Calculations on Hg replacing Ag (Hg_Ag) in Ag1 La4 Mg3 (space group P4/mmm) (on 1 of 4 sublattice sites) with DFT-HSE06 yield a DOS within ~0.4 eV of EF of 0.849 states/eV per atom. With DFT-HSE06, we obtain for Mg5Pd4Ni (space group P4/mmm) (remark: doubtful) a DOS within ~0.2 eV of EF of 0.307 states/eV per atom. With DFT-PBEsol, we obtain for a (100)-oriented surface of Co1 Ru1 Sc4 (space group I422) (6.3 Å thick film) a DOS within ~0.2 eV of EF of 0.979 states/eV per atom. With r2SCAN+D3(BJ), we obtain for a sheet of MgCdI4 (space group P2/m) (2 layers) an electron affinity χ of 4.0 eV.